{"compound": "K2GeAs2", "space_group": "Ibam", "method": "r²SCAN", "lowest optical phonon at the zone centre (negative if imaginary) [cm⁻¹]": 66.00}
{"compound": "B4N3Sb", "space_group": "P-6m2, no. 187", "method": "PBE+D3(BJ)", "formation energy [eV/atom]": 1.19}